First-principles data

LiBiF4 [No. 166]; PBE+D3; Voigt–Reuss–Hill shear modulus 17.56 GPa; Hill-averaged Young's modulus 47.20 GPa; c11 106.0 GPa; c12 63.41 GPa; c13 33.85 GPa